According to DFT-r2SCAN, Ge2Si [I4/mmm] has a density of 5.070 g/cm³, a mean distance to the nearest neighbour of 2.686 Å, a lattice constant a of 3.232 Å, a lattice constant c of 10.87 Å and a shortest distance from Si to another atom of 2.686 Å. According to DFT-PBE, Pt4GeSi3 [R3m] has a density of 12.52 g/cm³, a mean distance to the nearest neighbour of 2.511 Å, a lattice constant a of 7.039 Å, a lattice constant c of 8.692 Å and a mean distance from the Pt site to its 13 nearest neighbours of 2.975 Å. According to rev-vdW-DF2, bismuth manganite (BiMnO3) [P4mm] has a density of 8.521 g/cm³, a mean distance to the nearest neighbour of 2.031 Å, a lattice constant a of 3.883 Å, a lattice constant c of 4.031 Å and a shortest distance from Bi to another atom of 2.400 Å. In experiments on BiMnO3 (perovskite), the density is 8.43 g/cm³ (from unit-cell volume). At the DFT-PBEsol level, cubic calcium ruthenium trioxide [Pm-3m] shows a density of 5.453 g/cm³, a mean distance to the nearest neighbour of 2.091 Å, a lattice constant a of 3.862 Å and a mean distance from the Ca site to its 12 nearest neighbours of 2.731 Å. According to DFT (LDA), Zr2WHfSi4 [Pm] has a density of 8.555 g/cm³, a mean distance to the nearest neighbour of 2.528 Å, a lattice constant a of 5.124 Å, a lattice constant b of 3.743 Å, a lattice constant c of 6.652 Å and a β of the conventional cell of 91.38 °. According to DFT-PBEsol, Ba2InSbO6 [R-3] has a density of 7.069 g/cm³, a lattice constant a of 5.866 Å, a lattice constant c of 14.36 Å and a mean distance from the In site to its 6 nearest neighbours of 2.151 Å. As measured, Ba2InSbO6 (tetragonal) has a density of 7.33 g/cm³. According to DFT-PBE, PbAgOF [P4/nmm] has a density of 9.066 g/cm³, a mean distance to the nearest neighbour of 2.516 Å, a lattice constant a of 3.848 Å, a lattice constant c of 8.660 Å and a mean distance from the Ag site to its 4 nearest neighbours of 2.520 Å. At the DFT-PBEsol level, Ca2TiTaO6 [P4/mmm] shows a density of 5.566 g/cm³, a mean distance to the nearest neighbour of 2.087 Å, a lattice constant a of 3.920 Å, a lattice constant c of 7.861 Å and a mean distance from the Ca site to its 12 nearest neighbours of 2.782 Å.